crystal	symmetry	functional	remark	energy of mixing from Ga2Al3PAs4 and Ga2Al3PSb4 in the Imm2 structure [meV/atom]
Ga<sub>4</sub>Al<sub>6</sub>P<sub>2</sub>Sb<sub>3</sub>As<sub>5</sub>	C2	HSE03	doubtful: it includes the strain energy of another functional's geometry	17.88